{"formula": "AlAs", "case": "uniaxial strain ε = -1.2% along [110]", "xc": "AM05", "directionally averaged hole effective mass (harmonic mean) [m₀]": 0.246, "elastic strain energy [meV/atom]": 1.123, "σ_uniaxial (tensile > 0) [GPa]": -1.300}
{"formula": "tetragonal AgMo", "sg": "P4/nmm, #129", "case": "in the WMo lattice", "xc": "GGA-PBEsol", "N(E) within ~0.2 eV of EF [states/eV per atom]": 0.763, "⟨vF⟩ [10⁵ m/s]": 3.950}
{"formula": "trigonal ZrWN", "sg": "P3m1, #156", "case": "in the ZrWC lattice", "xc": "r²SCAN", "electrical resistivity at 300 K [μΩ-cm]": 34.5}
{"formula": "cubic AuGa₂", "sg": "Fm3̄m, #225", "xc": "WC", "lowest Γ-point phonon frequency excluding acoustic modes (imaginary reported as negative) [cm⁻¹]": 146.3}
{"formula": "wurtzite ZnS", "sg": "P6₃mc, #186", "case": "biaxially strained by +2% in the (0001) plane", "measured": "unstrained ZnS (2H, P63mc): band gap = 3.91 eV (2 K, gap at Gamma)", "xc": "HSE06", "calculated Eg (direct) [eV]": 3.422}
{"formula": "cubic HfTi₃Ni₄Sn₄", "sg": "P4̄3m, #215", "xc": "GGA-PBEsol", "bulk modulus B [GPa]": 138}
{"formula": "cubic Mo₃Ag", "sg": "Pm3̄m, #221", "xc": "r²SCAN", "formation energy from the elements [eV atom⁻¹]": 0.45}
{"formula": "cubic ordered Na₁.₇₅Li₀.₂₅Se", "sg": "P4̄3m, #215", "xc": "GGA-PBEsol", "cell volume per atom [A^3/atom]": 25.0}
{"formula": "fluorite-type CoSi2", "sg": "Fm-3m", "measured": "C44 = 84 GPa (single crystal, 298 K, ultrasonic), Debye temperature = 520 K (calorimetric, low-temperature specific heat)", "xc": "GGA-PBEsol", "elastic modulus C44 [GPa]": 93.05, "Poisson's ratio (Hill)": 0.334, "aggregate compressional wave velocity VP [km s⁻¹]": 7.568, "S-wave velocity of the polycrystalline material [km s⁻¹]": 3.782, "Debye temperature ΘD from the average sound velocity [K]": 544.4}
{"formula": "tetragonal InAl₂As₃", "sg": "I4̄m2, #119", "xc": "GGA-PBEsol", "theoretical density [g/cm³]": 4.436, "average nearest-neighbor distance [Å]": 2.493, "lattice constant a [Å]": 4.118, "cell length c [Å]": 17.37, "mean distance between the arsenic site and the 4 closest atoms [Å]": 2.519}
{"formula": "zinc-blende AlP", "sg": "F4̄3m, #216", "xc": "revPBE+D3", "directionally averaged hole effective mass (harmonic mean) [m₀]": 0.345}
{"formula": "tetragonal IrAgNiAl₃", "sg": "P4mm, #99", "xc": "GGA-PBEsol", "bulk modulus B [GPa]": 158}